With RPBE//rev-vdW-DF2, we obtain for the elementary step CH3C(CH3)O* + * → CH3C(CH2)O* + H* on Cu(111) (remark: not checked against measurements) a reaction energy (each species adsorbed separately) of 0.84 eV. With rev-vdW-DF2, we obtain for surface decomposition of Mo(NO)* to Mo* + NO* over Mo(321) (remark: this method puts whole depositions too far uphill; a ligand is bound by another atom than usual) a reaction energy (each species adsorbed separately) of 0.23 eV. Calculations on the reaction Et2S → C2H5S* + C2H5* (Et2S = diethyl sulfide) on bare tungsten(110) (1.13 nm² cell) with RPBE//r²SCAN+rVV10 (remark: not checked against measurements) yield a reaction energy (from the separated reactants to the adsorbed products) of -1.86 eV. With optB88-vdW//rev-vdW-DF2, we obtain for the reaction CNH* → CN* + H* on Al/Ni-terminated NiAl(110) (remark: not checked against measurements) a reaction energy (each species adsorbed separately) of -0.07 eV. With RPBE//r²SCAN+rVV10, we obtain for the etch step (*Si)GeH2F → *SiH + GeHF(g) (GeHF leaving) on Si(111) whose top-layer Si atoms each carry one H (1.15 nm² cell) (remark: r2SCAN+rVV10 missed its lab check on desorption; other bonds change too) a reaction energy (to the separated products) of 0.94 eV. With optB88-vdW//rev-vdW-DF2, we obtain for *PCH3 → *CH3 + *P on theta-CuAl2(001) (Al-terminated) (remark: not checked against measurements) a reaction energy (each species adsorbed separately) of -0.54 eV. With RPBE//rev-vdW-DF2, we obtain for the reaction Co(cyclo[CCHCHCHCH])* → Co* + cyclo[CCHCHCHCH]* on Co/Si-terminated CoSi(100) precovered with 15.4 Si per nm² (1.17 nm² cell) (remark: this method puts whole depositions too far uphill; the surface itself rearranges; the layer rearranges into a higher form than its reference, and a lower one may exist) a reaction energy (each species adsorbed separately) of -0.09 eV. Calculations on AlH2(N(CH3)3)(ads) → AlH2(ads) + N(CH3)3(ads) on IrAl(110) (Al/Ir-terminated) with RPBE//rev-vdW-DF2 (remark: this method puts whole depositions too far uphill; a bond is so stretched that an adsorbate may be little more than its pieces) yield a reaction energy (each species adsorbed separately) of 0.31 eV. Calculations on the dissociation of adsorbed HCN into adsorbed CH and N on the Co/Si-terminated CoSi2(110) surface with rev-vdW-DF2 (remark: not checked against measurements) yield a reaction energy (each species adsorbed separately) of -0.21 eV. Calculations on the elementary step NHNH* + * → NHN* + H* on Ru(10-15) with optB88-vdW//rev-vdW-DF2 (remark: not checked against measurements) yield a reaction energy (each species adsorbed separately) of -0.45 eV. Calculations on the reaction O-H* + SiMe2(NMe2)2 → O-SiMe2(NMe2)* + HNMe2 (SiMe2(NMe2)2 = bis(dimethylamino)dimethylsilane) on Cu2O(100) with 5.6 bridging OH per 100 Å² (model for the native oxide on copper) (1.43 nm² cell) with optB88-vdW//r²SCAN+rVV10 (remark: not checked against measurements) yield a reaction energy (from the separated reactants to the adsorbed products) of -1.66 eV, a reaction energy (from the separated reactants to the separated products) of -1.17 eV and a desorption energy of the gaseous product of 0.49 eV. With rev-vdW-DF2//r²SCAN+rVV10, we obtain for the reaction O-H* + Hf(NMe2)4 → O-Hf(NMe2)3* + HNMe2 (Hf(NMe2)4 = tetrakis(dimethylamido)hafnium) at a full inhibitor layer of pivalic acid (bound by tBuCOOH + OH* → C5H9O2* + H2O; 2.8 per nm²), less one molecule per cell, on amorphous SiO2 film surface with an areal OH density of 4.1/nm² (1.45 nm² cell) (remark: not checked against measurements; one patch of a glass that a learned potential made; the slab has a lower form) a reaction energy (from the separated reactants to the adsorbed products) of -1.73 eV and a reaction energy (from the separated reactants to the separated products) of -1.11 eV. Calculations on the reaction O-H* + Hf(NMe2)4 → O-Hf(NMe2)3* + HNMe2 (Hf(NMe2)4 = tetrakis(dimethylamido)hafnium) at a full inhibitor layer of acetylacetone (enol) (bound by Hacac + OH* → C5H7O2* + H2O; 3.0 per nm²) on hydroxylated monoclinic ZrO2(-111), with 4.5 bridging OH per nm² (1.33 nm² cell) with r²SCAN+rVV10 (remark: not checked against measurements; the separated products may be too high) yield a reaction energy (from the separated reactants to the separated products) of 0.94 eV. With rev-vdW-DF2, we obtain for *CH2NH → *CH2N + *H on NiSi2(111) (Si-terminated) (remark: not checked against measurements) a reaction energy (each species adsorbed separately) of 0.31 eV. Calculations on PtCl(CO)(ads) → Pt(CO)(ads) + Cl(ads) on Si-terminated PtSi(011) (axes b < a < c) with RPBE//rev-vdW-DF2 (remark: this method puts whole depositions too far uphill) yield a reaction energy (each species adsorbed separately) of -0.80 eV. With rev-vdW-DF2, we obtain for the reaction SiH4* + F* → SiH3* + HF* on Mo/Si-terminated tetragonal MoSi2(110) (remark: not checked against measurements) a reaction energy (each species adsorbed separately) of 0.96 eV. Calculations on the reaction H2* → 2 H* on Ir(111) precovered with 2.5 (MeCp) per nm² (1.61 nm² cell) with r²SCAN+rVV10//rev-vdW-DF2 (remark: not checked against measurements) yield a reaction energy (each species adsorbed separately) of -1.08 eV. With rev-vdW-DF2//r²SCAN+rVV10, we obtain for the reaction MoO2Cl2 → MoO2Cl* + Cl* on bare amorphous HfO2 (1.19 nm² cell) (remark: not checked against measurements; one patch of a glass that a learned potential made; the path is probably at a poor site) a reaction energy (from the separated reactants to the adsorbed products) of -2.39 eV. With RPBE//rev-vdW-DF2, we obtain for dissociation of adsorbed SiBr4 into SiBr3* and Br* on Si-terminated C54 TiSi2(111) (remark: not checked against measurements) a reaction energy (each species adsorbed separately) of -0.58 eV. With rev-vdW-DF2, we obtain for the reaction Sc(CH3CH(CH2)CH3)I2* → Sc(CH3C(CH2)CH3)I2* + H* on Al/Sc-terminated Al3Sc(111) (remark: this method puts whole depositions too far uphill) a reaction energy (each species adsorbed separately) of 0.01 eV. Calculations on the reaction CH2CH* → CH2C* + H* on Mo/N-terminated β-Mo2N(001) with optB88-vdW//rev-vdW-DF2 (remark: not checked against measurements) yield a reaction energy (each species adsorbed separately) of -0.52 eV. With r²SCAN+rVV10, we obtain for the reaction O-H* + Hf(NEtMe)4 → O-Hf(NEtMe)3* + HNEtMe (Hf(NEtMe)4 = tetrakis(ethylmethylamido)hafnium) on amorphous Si2N2O functionalized with NH2 at 1.7/nm², OH at 3.4/nm² and NH at 3.4/nm² (1.18 nm² cell) (remark: not checked against measurements; its edge-sharing tetrahedra may be unusually reactive; one patch of a glass that a learned potential made; the slab has a lower form) a reaction energy (from the separated reactants to the adsorbed products) of -2.35 eV, a reaction energy (from the separated reactants to the separated products) of -1.51 eV, a reaction energy (from the separated reactants to the separated products, with the surface annealed) of -1.69 eV and a desorption energy of the gaseous product of 0.84 eV. Calculations on Hf(NH)I2* dissociation into HfI2* and NH* on the Hf/N-terminated HfN(100) surface with optB88-vdW//rev-vdW-DF2 (remark: this method puts whole depositions too far uphill; the program warned about an electronic state) yield a reaction energy (each species adsorbed separately) of 1.53 eV. Calculations on cleavage of SiFCH3* into CH3* and SiF* on IrSi(011) terminated by Si (axis convention b < a < c) with r²SCAN+rVV10//rev-vdW-DF2 (remark: not checked against measurements) yield a reaction energy (each species adsorbed separately) of 0.19 eV. With RPBE//rev-vdW-DF2, we obtain for breakup of surface-bound P2 into 2 adsorbed P on RuAl(100) terminated by Al (remark: not checked against measurements) a reaction energy (each species adsorbed separately) of -1.24 eV. With r²SCAN+rVV10//rev-vdW-DF2, we obtain for breakdown of CHCCH already adsorbed on rhodium (111) into CHC* and CH* (remark: not checked against measurements; the slab's lower magnetic state isn't used) a reaction energy (each species adsorbed separately) of -0.15 eV. With HSE06-D3(BJ)//r²SCAN+rVV10, we obtain for the reaction HfCp(NMe2)3 → Hf(C5H5)(NMe2)2* + NMe2* (HfCp(NMe2)3 = (cyclopentadienyl)tris(dimethylamido)hafnium) on amorphous Ta2O5 with 4.7 OH per nm² (1.27 nm² cell) (remark: not checked against measurements; one patch of a glass that a learned potential made; the slab has a lower form) a reaction energy (from the separated reactants to the adsorbed products) of -2.19 eV. With rev-vdW-DF2, we obtain for the reaction Nb(CH3)3Cl2* + H* → Nb(CH3)3Cl* + HCl* on Si-terminated NbSi2(10-12) (remark: this method puts whole depositions too far uphill) a reaction energy (each species adsorbed separately) of 1.06 eV. Calculations on the reaction AlH2(Cp)* → AlH2* + (Cp)* on Al-terminated γ-TiAl(110) with optB88-vdW//rev-vdW-DF2 (remark: this method puts whole depositions too far uphill; a bond is so stretched that an adsorbate may be little more than its pieces) yield a reaction energy (each species adsorbed separately) of 0.46 eV. Calculations on *Al(CH3)3Br → *Al(CH3)3 + *Br on Al3Ti(110) (Al-terminated) with optB88-vdW//rev-vdW-DF2 (remark: this method puts whole depositions too far uphill) yield a reaction energy (each species adsorbed separately) of -0.16 eV. Calculations on the elementary step SiI3N(C(CH3)(NCH3))(CH3)* → SiI2N(C(CH3)(NCH3))(CH3)* + I* on CsCl-structured RuSi(110) with mixed Ru/Si termination with rev-vdW-DF2 (remark: not checked against measurements; a lower, chelated state may have been missed) yield a reaction energy (each species adsorbed separately) of -2.23 eV. Calculations on the reaction O-H* + Ru(EtCp)(NC4H4) → O-Ru(NC4H4)* + EtCpH (Ru(EtCp)(NC4H4) = (ethylcyclopentadienyl)(pyrrolyl)ruthenium) on TiN(111) ending in a complete oxygen layer at the would-be nitrogen sites, with every third O atom bonded to H (0.93 nm² cell) with r²SCAN+rVV10 (remark: not checked against measurements) yield a reaction energy (from the separated reactants to the adsorbed products) of 0.85 eV, a reaction energy (from the separated reactants to the separated products) of 1.23 eV and a desorption energy of the gaseous product of 0.39 eV.